Simulation summary

According to PBEsol on HSE06 geometries, a vacancy of O next to interstitial H in hexagonal La2O3 in P-3m1 (charge -3, spin 1, on the O site with 4 La at a mean 2.39 Å, about C3v symmetry, nucleus: La with 7 O at 2.34 to 2.76 Å, 4.02 Å from the atom with the most spin, mean of 6 alike) (remark: hardly checked against measurements for such a metal; not fully relaxed; the orbital term is left out, and may be large; the isotropic part lacks core polarization) has an isotropic ¹³⁹La hyperfine coupling a of 2.48 MHz and an axial ¹³⁹La hyperfine coupling b (A∥ = a + 2b) of 0.12 MHz.